PBEsol predicts that In diffusion in the Σ9 symmetric tilt grain boundary of fcc Cu with (221) boundary plane and [1-10] tilt axis (remark: the same calculation in r2SCAN missed its lab check) has an Ea along [1-10], with any defect formation energy included of 0.87 eV.
ωB97M-V//ωB97X-D3(BJ) gives the gas-phase dissociation PbOCl2 → PbCl2 + O (remark: not checked against measurements) a ΔE_diss(0 K) of 0.82 eV.
r2SCAN+rVV10 predicts that a free-standing (001) slab of tetragonal (P42/nmc) HfO2 with 6 cation layers (hkl in the 3.6 × 3.6 × 5.2 Å cell setting, NH-for-O substitution at 2 per 25 Å² on each face) (remark: not checked against measurements; it may have no barrier to the lower form; only metastable) has a mean metal–ligand bond distance ⟨d⟩ in metal layer 1 numbered from the surface and averaged over the two faces of 2.094 Å, a mean metal–ligand bond distance ⟨d⟩ in metal layer 2 numbered from the surface and averaged over the two faces of 2.125 Å and a mean metal–ligand bond distance ⟨d⟩ in metal layer 3 numbered from the surface and averaged over the two faces of 2.133 Å.
LAK on r2SCAN geometries predicts that a Zn atom (bonded to 4 O; 3.30 Å from the defect) at an O vacancy holding one H (charge -1; as H on metal; the missing O was bonded to 1 Ga and 3 Zn; nearest metals Ga at 1.7 Å, Zn at 1.8 Å, Zn at 2.1 Å, Ga at 3.7 Å and In at 3.7 Å) in low-density non-crystalline InGaZnO4 (mass density 4.75 g/cm³) (remark: such values missed their lab check; a learned potential made the glass; it may ionize in a larger cell; metals trap two of the electrons, and in HSE06 such forms are almost never as stable as charge +1) has a C_Q(⁶⁷Zn) of 27.1 MHz.